Computed values

- strontium palladium oxide Sr2PdO4 (Pbam), (010) face, 4.9 Å thin film: r2SCAN+D3(BJ)-ATM VBM depth below vacuum 3.7 eV
- ilmenite zinc metastannate, (0001) face, 14.0 Å thin film: LDA VBM depth below vacuum 7.2 eV
- CoAsO4 (C2/m), two-dimensional (2D) nanosheet, 1-layer slab: HSE06+D3 VBM depth below vacuum 9.6 eV
- Ga2PAs (Pca2_1), (100) face, 10.2 Å thin film: HSE VBM depth below vacuum 5.4 eV